First-principles data

formula, symmetry, functional, calculated electronic band gap [eV]
gadolinium manganese iron silicide GdMnFeSi2, No. 119, HSE06 hybrid DFT, 0.00
sodium barium protactinium sulfide Na2Ba3PaS6, No. 12, HSE06 hybrid DFT, 1.90
MnPaNSe2, P4/nmm, HSE06 hybrid DFT, 0.00
La2Ni3Zn, Fmmm, r2SCAN meta-GGA, 0.00
francium rubidium indium fluoride Fr2RbInF6, No. 225, HSE06 hybrid DFT, 7.31
rubidium sodium iodide Rb2Na3I5, No. 12, HSE06 hybrid DFT, 4.57
barium lead manganese bromide BaPb2MnBr8, No. 10, HSE06 hybrid DFT, 3.75
BaGeO2S, No. 63, HSE06 hybrid DFT, 4.19
rubidium sodium mercury arsenide Rb2Na2HgAs2, No. 166, HSE06 hybrid DFT, 1.23
magnesium orthotitanate (Mg2TiO4), No. 5, HSE06 hybrid DFT, 5.08
Rb2Y2PuS6, C2/m, HSE06 hybrid DFT, 2.18
rhombohedral cadmium uranate, -, HSE06 hybrid DFT, 3.53
BiSbTe3, No. 10, HSE06 hybrid DFT, 0.63
cesium lithium cerium selenide CsLiCeSe3, No. 11, HSE06 hybrid DFT, 1.84
Tl2SnIBrCl2, I4mm, HSE06 hybrid DFT, 1.84
barium bismuth aluminum oxide Ba2BiAlO6, No. 225, HSE06 hybrid DFT, 1.19